CrB-type ZrAl [Cmcm] | DFT (r2SCAN) | magnetization M: 0.00 μB/atom
ZnMn₂O₆ [P3̄1m, trigonal] | r²SCAN+U+rVV10 | magnetization M: 0.44 μB/atom
Sb₂OS₂ [P4/nmm, tetragonal] | r²SCAN+D4 | magnetization M: 0.00 μB/atom
MgHfSb [I4/mmm, tetragonal] | DFT (r2SCAN) | magnetization M: 0.00 μB/atom